According to HSE06 on r2SCAN geometries, Zn-doped InAlP₂ (P-4m2, 6.25% of In sites substituted, 6.8×10²⁰ cm⁻³) (ordered alloy, periodic dopants in charge state q = 0, undoped lattice parameters from r2SCAN, w/o SOC) (remark: not checked against measurements) has a band velocity relative to the undoped band's (corrected for the array's band folding, at the Fermi surface) of 1.02, a spectral weight kept by the unfolded band (at the Fermi surface) of 96 %, a share of the band on Zn (at the Fermi surface) of 2.3 % and a share of the band on the replaced atom before doping (at the Fermi surface) of 1.1 %.
At the B2GP-PLYP-D3(BJ)//ωB97X-D3(BJ) level, the gas-phase dissociative electron attachment e⁻ + Te(OiPr)2 → Te(OiPr) + OiPr⁻ (remark: not checked against measurements) shows a thermochemical threshold energy at 0 K of 0.71 eV.
According to r2SCAN on r2SCAN+rVV10 geometries, a surface O atom (bonded to 3 Hf, and to Ta of the adsorbate; 1.2 Å below the adsorbate-free surface's top heavy atom) beside the adsorbed product of the step O-H* + Ta(NMe2)5 → O-Ta(NMe2)4* + HNMe2 on (1̄11)-oriented monoclinic HfO₂ with a hydroxylated surface holding 2.3 terminal OH, 2.3 bridged OH and 2.3 H₂O per square nanometre (at a coverage of 0.76/nm²) (remark: the product may have lower forms) has a Bader charge of O (ground state) of -1.37 e and a Bader charge of O (with the core hole, counting its charge) of -0.84 e.
According to harmonic transition-state theory on RPBE//rev-vdW-DF2, the dissociation of adsorbed PtF₂ into adsorbed PtF and F on Pt(111) has a log10 of the forward rate constant in s⁻¹ (200 °C) of 12.6, a log10 of the forward rate constant in s⁻¹ (300 °C) of 12.7, a log10 of the forward rate constant in s⁻¹ (400 °C) of 12.8 and a log10 of the backward rate constant in s⁻¹ (300 °C, per site at unit coverages) of 9.5.
At the DFT (r2SCAN) level, an O atom (bonded to 1 Ga and 3 Zn; 3.15 Å from the defect) at interstitial H (charge -1; as H on metal; nearest metals Zn at 1.6 Å, Zn at 2.0 Å, Zn at 2.4 Å, Ga at 2.5 Å and Ga at 2.9 Å) in amorphous GaZnO_x (Ga/Zn = 1/2) (remark: not checked against measurements; a learned potential made the glass; usually not the lowest form at this charge; includes a lasting rearrangement of the glass; without the cell's charged background, about 0.2 eV higher per unit of positive charge; with the core hole its sign may differ) shows an initial-state O 1s binding-energy shift (relative to its element's mean in the defect-free film) of 0.18 eV and an initial-state O 1s binding-energy shift (relative to the same atom without the defect) of 0.42 eV.
At the r2SCAN+rVV10 level, the band of the bend of GeH bonded to three Ge (2 modes per cell) beside the reacting site before the step SiH3CH3(g) → SiH2CH3* + H* (at two bonded surface atoms (bare Ge and bare Ge)) on otherwise hydrogen-terminated Ge(110) surface (1.4 nm² supercell) shows a harmonic wavenumber of the band's lowest mode of 566 cm-1 and a harmonic wavenumber of the band's highest mode of 580 cm-1.
At the HSE06 (partly with r2SCAN force constants) + T-matrix and Boltzmann transport level, O-site H in GaInO₄Zn [No. 160] (1 × 10²⁰ cm⁻³ defects of charge +1 on oxygen sites surrounded by 1 Ga and 3 Zn, ordered structural model, phonon scattering by carriers ignored) (remark: the same calculation in r2SCAN missed its lab check on dopants that give free carriers; the defect's scattering is probably a little low; the real, disordered material conducts heat much less well) shows a mean phonon-defect scattering rate from the force-constant change alone (0.5 THz) of 0.0098 ns⁻¹ and a mean phonon-defect scattering rate from the force-constant change alone (1 THz) of 0.21 ns⁻¹.
According to r2SCAN+rVV10, a polar Pca2_1 Hf₀.₅Zr₀.₅O₂(001) slab between the (110) faces of two tungsten electrodes shorted together (8 cation planes thick, ordered alloy, bcc W strained to fit the film, abrupt single-domain model, polarization counted from cubic fluorite, polarized from bottom to top, with one added H atom in the bottom electrode, one per 79 Å², neutral cell) (remark: not checked against measurements) has a formation energy of the added H (relative to H2 at 0 K, uncorrected) of 0.55 eV, a number of electrons that the defect gives the bottom electrode's own atoms (Bader) of -0.44, a number of electrons that the defect gives the top electrode's own atoms (Bader) of -0.02, a Bader charge of the added H of -0.48 e and a depth of the added H past the electrode's first metal plane of 0.53 Å.
According to HSE06-D3(BJ)//r2SCAN+rVV10 with a ωB97M-V cluster correction, the etch step (*N)2(*NH)Si(CF3) + HF(g) → (*N)2SiF(CF3) + *NH2 (HF breaking the Si-N back bond (to *NH)) on β-Si₃N₄(0001) with a mixed termination of 6.0 NH₂ nm⁻² and 6.0 NH nm⁻² (1.50 nm² supercell) (remark: not checked against measurements) has an adsorption energy before reaction (negative if bound) of -0.76 eV.
According to G0W0@ωB97X-D3(BJ)//ωB97X-D3(BJ), gaseous PMe2(NCO) (name: (isocyanato)dimethylphosphine) has a binding energy of occupied level 7 (counted from the highest, with levels of like energy grouped) of 15.3 eV, a binding energy of occupied level 8 (counted from the highest, with levels of like energy grouped) of 16.0 eV, a binding energy of occupied level 9 (counted from the highest, with levels of like energy grouped) of 16.1 eV and a binding energy of occupied level 10 (counted from the highest, with levels of like energy grouped) of 17.3 eV.
At the PBEsol ΔSCF on r2SCAN+rVV10 geometries level, an N atom (bonded to 2 C and Hf, and to La of the surface; one of 3 alike) of intact adsorbed Hf(NMe2)4 on bare hexagonal La2O3(0001) (coverage 0.83 per nm²) (remark: its lab check passed, but had no case like this; a little less sure, as it converged slowly) shows a core-level N 1s binding energy (from the vacuum level of the adsorbate-free surface, calibrated to one measured line) of 402.54 eV.
At the r2SCAN+rVV10 on r2SCAN geometries level, one impact of a neutral 35 eV Ar atom on Cl-modified Si(100) (10.2 Cl nm⁻² added to the bare p(2×2) buckled-dimer reconstruction) (normal incidence, aimed at a point 0.1 Å from the middle of the widest gap between the top atoms, trajectory passing 0.29 Å from Cl 1.1 Å below the top and 0.60 Å from Si 3.0 Å below the top, slab at 0 K, at peak force on the projectile) (remark: not checked against measurements; one trajectory, not a mean) shows a potential energy (relative to the slab at rest and the projectile far away) of 18.01 eV.
At the ωB97X-D3(BJ) level, the gas-phase protolysis Pt(CH3)2CpF + HF → Pt(CH3)CpF2 + CH4 shows a Pt-F distance (new bond in the first product) of 1.96 Å, a Pt-F Mayer bond order (new bond in the first product) of 0.68, a Hirshfeld charge on the Pt in the first product of 0.59 e, a H-C distance (new bond in the second product) of 1.10 Å and a H-C Mayer bond order (new bond in the second product) of 1.00.
According to ωB97M-V/SMD//B3LYP-D4, hydrolysis of the Si–O bond in the SiO₂ cluster model SiF₃-OSiH₃ by H2O in aqueous solution (pure water, 6 explicit water molecules added, via the associative pathway) (remark: this method missed its lab check; no saddle was found, so a constrained structure stands in for it) has an electronic energy of the first transition state relative to the separated reactants (Si-O forms) of -25.4 kJ/mol and an electronic energy of the third transition state relative to the separated reactants (Si-O breaks and 2 H transfers) of -24.2 kJ/mol.
According to harmonic transition-state theory on optB88-vdW//rev-vdW-DF2, the reaction Ir(MeCp)(cod)* → Ir(MeCp)* + cod* on Ir(111) precovered with 1.2 (MeCp) per nm² (1.61 nm² cell, cod: 1,5-cyclooctadiene) (remark: the same calculation in rev-vdW-DF2 missed its lab check on clean surfaces' barriers; a lower path, on which other bonds change too, may exist; DFT didn't follow the whole path; may be too fast, as any rise to the separated fragments isn't counted) has a log10 of the forward rate constant in s⁻¹ (200 °C) of -8.6, a log10 of the forward rate constant in s⁻¹ (300 °C) of -4.7, a log10 of the forward rate constant in s⁻¹ (400 °C) of -2.0 and a log10 of the reaction probability per collision from the gas (300 °C, if the layer doesn't block it) of -10.2.
According to RPBE on rescaled r2SCAN geometries, the Mg_Ru-C_i pair in Ru [No. 194] (96-site supercell, pair separation 4.51 Å, 1 common host neighbor, C coordinated by 6 Ru) (remark: not checked against measurements; the interaction reaches far, so further shells and periodic images may matter) has a binding energy (positive if they attract) of 0.058 eV.